DFT results

Co<sub>2</sub>YGeC in #63 by r2SCAN meta-GGA => shear modulus μ 86.6 GPa, Young's modulus (Y) 219 GPa, Poisson's coefficient ν 0.26, ρ 7.17 g cm⁻³, bulk modulus B 152 GPa, elastic anisotropy index Aᵁ 0.29